Computed values

According to r2SCAN, a neutral barium monovacancy in rhombohedral Ba2SrZn2Ga2 (R-3m, #166) (supercell of 28 atoms) has an average outward displacement of the defect's nearest neighbors of 0.006 Å and a largest displacement magnitude among host-lattice atoms of 0.077 Å. At the r2SCAN level, neutral cobalt on the titanium site (13-fold site) in monoclinic Ti5Co2 (C2/c, #15) (supercell size: 28 atoms, chemical potential limit: Co-rich) shows an energy of formation of 0.61 eV. At the AM05 level, a sulfur-for-nitrogen substitution in trigonal OsCd2C6N6 (P-31m, #162) (sublattice concentration 1/18) shows a net spin magnetisation per cell of 1 Bohr magnetons and a largest local magnetic moment (spin contribution) of 0.268 Bohr magnetons. At the HSE06 level, LiInSi2O6 clinopyroxene shows a ΔEf of -2.57 eV atom⁻¹. At the r2SCAN level, an aluminum-for-germanium substitution in tetragonal Ni5GeSi (P4/mmm, #123) (sublattice concentration 1/4) shows an a-axis lattice constant of 3.619 Å, a unit-cell parameter c of 6.129 Å, an average of the 12 shortest interatomic distances from the doping site of 2.515 Å and an atomic volume change ΔΩ/Ω0 of -0.043 %. According to HSE06, a neutral mercury monovacancy (site 2 of 7) in monoclinic Hg7ZnSe3Te5 (Cm, #8) (supercell of 48 atoms) has a calculated E_LUMO − E_HOMO of 0.000 eV. At the HSE06 level, a rhombohedral BaPd2Ge(11-20) slab (R-3m, #166) (8.7 Å thick layer) (remark: doubtful: it includes the strain energy of another functional's geometry) shows a surface energy per unit area of 0.85 J/m². At the r²SCAN+D3(BJ) level, an orthorhombic MgZn6Ga2(0 1 0) slab (Immm, #71) (7.4 Å thick layer) shows an electronic DOS in a window of about ±0.2 eV centered on the Fermi energy of 0.368 states/eV per atom. At the HSEsol+SOC level, a rhombohedral Ba2AuP(11-20) slab (R-3m, #166) (13.9 Å thick layer) shows an ionization potential of 3.49 eV. According to PBEsol, Hg4S3Se (Pmn21) has a ΔEf of -0.22 eV atom⁻¹. According to r²SCAN+SOC, a rhombohedral Sc4Ag2ZnGa(11-20) slab (R-3m, #166) (9.5 Å thick layer) has a calculated band gap Eg of 0.00 eV. At the HSE06 level, trigonal Co3Ni2Cu5 (P3m1, #156) (remark: doubtful: the cell isn't fully relaxed) shows an electronic DOS in a window of about ±0.4 eV centered on the Fermi energy of 0.372 states/eV per atom, a spin polarization ratio near the Fermi energy of -37.68 % and a largest local magnetic moment (spin contribution) of 2.178 Bohr magnetons. At the r²SCAN+D3(BJ) level, orthorhombic Pd2S3 (Pmmn, #59) shows a calculated band gap Eg of 0.25 eV. At the DSH level, YbBO3 (R-3c) (remark: 4f levels left out) shows a calculated maximum gap around the Fermi energy of 8.914 eV and a calculated E_LUMO − E_HOMO of 8.914 eV. At the LDA level, an orthorhombic ScFeCo2Sb2(0 1 0) slab (Pmn2_1, #31) (8.2 Å thick layer) shows an electronic DOS in a window of about ±0.2 eV centered on the Fermi energy of 0.768 states/eV per atom, a spin polarization ratio near the Fermi energy of 4.46 % and a largest local magnetic moment (spin contribution) of 2.473 Bohr magnetons. According to r2SCAN, a film with its surfaces parallel to the (11-20) planes of ZrTa2WC4 (≈8 Å thick, Ta → Hf substitution at the outermost Ta sites) has a WF of 3.37 eV.